Calculated properties

CaPtAs (Pmc21), (110) surface, 7.8 Å film | HISS | VBM depth below vacuum 3.77 eV
ZrCu2Zn10 (P-1), Mg substituting for Zn (10-fold site), 1 in 20 | SevenNet-0 (machine-learned potential) | ΔE_sub 0.32 eV
BaSr₃Zn₂ (C2/m), neutral vacant Sr site (VSr) (site 3 of 3), 36-atom host supercell | HSE12s | N(E) within ~0.4 eV of E_F 1.006 states/eV per atom
Pt₃Au (Pmmm), (110) slab, 4.6-Å-thick slab | AM05 | electron work function 5.62 eV
AuSnSb (Pbca) | PET-MAD-S 1.6 (machine-learned potential) | volume 25.4 Å³ per atom
Nb₃WMo₄ (P4/mmm), neutral vacant Mo site (VMo) (14-fold site), 32-atom cell, chemical potentials of the pure elements | optB88-vdW (remark: doubtful: it includes the strain energy of another functional's geometry) | formation energy 3.34 eV
SrIr₂Si₂ (I4/mmm), neutral vacant Si site (VSi), 45-atom cell, chemical potentials of the pure elements | r²SCAN | formation energy 3.39 eV
Hf₂Mn₃Ge (P6₃/mmc), (10-10) slab, 12.8-Å-thick slab | SOGGA | electron work function 4.09 eV
MnSn₄Te₂Se₃ (Cm) | r²SCAN | theoretical VBM–CBM gap 0.21 eV
SnZrCl₆ (R-3), Sb-for-Sn substitution (SbSn), site fraction 1/4 | PBEsol (remark: doubtful) | ΔE_sub 1.89 eV
W₃Mo₃Al₂ (Pmm2) | PBEsol | formation energy -0.16 eV per atom
MgNi4Ga3 (R-3m), Si substituting for Ga (8-fold site), 1 in 12 | SevenNet-l3i5 (machine-learned potential) | ΔE_sub -0.31 eV
Ag4CuIn (P4/mmm), (110) surface, 6.3 Å film | r2SCAN+D3(BJ) | surface energy γ 1.26 J m-2
HfTiSi (Pnma), (010) slab, 7.3-Å-thick slab | PBEsol | electron work function 3.77 eV
Pd₃Ni₃In₁₄ (R3m), Pb-for-In substitution (PbIn) (next to 4 In and 3 Ni), site fraction 1/28 | r²SCAN (remark: doubtful: the k-mesh, or the interpolation on it, may be too coarse) | N(E) within ~0.4 eV of E_F 0.234 states/eV per atom
Co₂AgSn₄ (R-3m), (10-11) slab, 10.7-Å-thick slab | PBEsol | electron work function 4.37 eV
Sc₄Zn₃Al (R-3m) | vdW-DF-C09 (remark: doubtful: it includes the strain energy of another functional's geometry) | formation energy -0.39 eV per atom
NaFeH₃ (P6₃/mmc) | PBEsol+SOC | N(E) within ~0.2 eV of E_F 0.467 states/eV per atom | maximum atom-resolved spin moment 1.770 μB | maximum absolute site-resolved orbital moment m_orb 0.040 μB
MgCd₆ZnS₈ (P-42m), neutral Mg on the Cd site (MgCd) (site 1 of 3), 32-atom cell, chemical potentials of the pure elements | optB88-vdW (remark: doubtful: it includes the strain energy of another functional's geometry) | formation energy -1.83 eV
MnFe₂Ni (P4mm), (110) slab, 6.9-Å-thick slab | PBEsol (remark: doubtful) | N(E) within ~0.2 eV of E_F 1.218 states/eV per atom | spin polarization around the Fermi energy -22.82 % | maximum atom-resolved spin moment 3.343 μB
BaRuP (P4/nmm), (101) slab, 14.9-Å-thick slab | r2SCAN+SOC | N(E) within ~0.2 eV of E_F 0.609 states/eV per atom
LiNbSO (C2/m) | PBEsol (remark: doubtful: the cell and its end members may not have kept one structure) | mixing energy relative to LiNbO₂ and LiNbS₂ in the P63/mmc structure 146.3 meV per atom
ZnSnAsSb (Cc) | HISS+SOC | CBM effective mass 0.04 m_0
HfPd₆Ag (P4/mmm), Au-for-Ag substitution (AuAg), site fraction 1/4 | r²SCAN | unit-cell parameter a 3.972 Å | lattice parameter c 7.957 Å | mean distance between the dopant and its 12 nearest neighbours 2.826 Å | relative variation of the volume per atom 0.067 %